Computed values

HSE06 run on θ-TaN [P-6m2], +0.75% biaxial strain in the (10-10) plane finished: calculated bandgap energy = 0.00 eV [lab value: unstrained TaN (ε, hexagonal B35): band gap 0 eV (a metal, no gap)]
PBEsol+DMFT run on FePd7 [Fm-3m] finished: largest long-lived d-shell local moment in the paramagnetic state = 3.183 μ_B, largest instantaneous d-electron local moment = 3.269 μ_B
r²SCAN run on Gd1 O4 V1 [#13], on the lattice of GdTaO4 finished: lowest zone-centre optic mode frequency (negative when imaginary) = -97.88 cm-1
PET-OMAD-S (machine-learned potential) run on ordered In0.5Al0.5P0.75As0.25 [#160], +3% biaxial strain in the (0001) plane finished: lowest zone-centre optic mode frequency (negative when imaginary) = 41.32 cm-1
r²SCAN run on Ga2 Ni3 W1 [#123] finished: ρ = 11.27 g/cm3, mean nearest-neighbor separation = 2.513 Å, a-axis length = 2.728 Å, lattice constant c = 9.887 Å, average nearest-neighbor distance at the 12-coordinate Ga site = 2.570 Å
GGA-PBEsol run on I1 Mg1 Sb1 Se2 [#12] finished: static relative permittivity = 27.8
r²SCAN run on HfPS [P4/nmm] finished: density of states within about 0.2 eV of the Fermi energy = 0.258 states/eV per atom, isotropically averaged Drude plasma energy = 5.246 eV, intraband plasma frequency ω_p (E ∥ ab) = 6.281 eV, unscreened plasma frequency along c = 1.908 eV, direction-averaged ρλ = 15.92 10⁻¹⁶ Ω m², basal-plane ρλ = 11.40 10⁻¹⁶ Ω m²
TM run on ordered GaP0.2As0.8 [#119], +1.6% biaxial strain in the (001) plane (remark: doubtful: the cell may not be fully relaxed) finished: volume = 22.3 A^3/atom